Simulation summary

Task: estimate the hybrid DFT (HSE06) result for a (10-10) slab of SrCu3Si2 (P6_3/mmc) (film thickness 10.4 Å).
Answer: density of states within about 0.2 eV of the Fermi energy 0.257 states/eV per atom

Q: What does rev-vdW-DF2 give for a neutral P vacancy (5-fold site) in Ca2Pt2Pd2P3 (I-4m2) (36-atom cell)?
A: The density of states within about 0.4 eV of the Fermi energy is 0.415 states/eV per atom.

Q: What does DFT (PBEsol) give for Y6PSe3S2 (C2/m)?
A: The volume per atom is 22.0 Å^3/atom.

Q: What does hybrid DFT (HSE06) give for PdNi2Ge2Si (P4mm)?
A: The density of states within about 0.4 eV of the Fermi energy is 0.316 states/eV per atom, the shear modulus (VRH average) is 47.30 GPa, the E_VRH is 128.0 GPa, the elastic stiffness c11 is 183.7 GPa, the elastic stiffness c12 is 102.3 GPa and the elastic stiffness c13 is 123.0 GPa.